Simulation summary

r2SCAN predicts that monoclinic C3SSe2Y6 [C2/m] (under biaxial strain of +1% in the (001) plane) has a distance from Se to its farthest first-shell neighbor of 2.914 angstrom and an εzz (z normal to the (001) plane) of -0.539 %.